crystal; system; method; remark; result
free pair of neutral neon and tungsten atoms; zero of energy at infinitely separated atoms, lowest electronic state obtained; scalar-relativistic r2SCAN; not checked against measurements; "interaction energy (0.25 Å apart) 7071.3 eV; interaction energy (0.3 Å apart) 4542.3 eV; interaction energy (0.35 Å apart) 3013.5 eV; interaction energy (0.4 Å apart) 2080.6 eV; interaction energy (0.45 Å apart) 1483.1 eV; interaction energy (0.5 Å apart) 1078.6 eV"
free pair of neutral chlorine and tungsten atoms; zero of energy at infinitely separated atoms, lowest electronic state obtained; scalar-relativistic MP2; "not checked against measurements; lacks spin-orbit coupling, which matters here"; "interaction energy (1.6 Å apart) 5.090 eV; interaction energy (1.8 Å apart) -0.815 eV; interaction energy (2 Å apart) -3.433 eV"